Simulation summary

According to ωB97M-V/SMD//B3LYP-D4 with no outer waters, the aqueous [Au(C2H8N2)(OH)(H2O)]²⁺ ion (square planar, singlet, ligand bound by 2 amine N; ligand, in any protonation state: ethylenediamine) has a minimum Au–N(amine) Wiberg bond order of 0.40, a maximum Wiberg bond index between Au and ligand amine N of 0.52, a Wiberg bond order of the Au–hydroxide bond of 0.50 and a Wiberg bond index between gold and the aqua ligand of 0.29.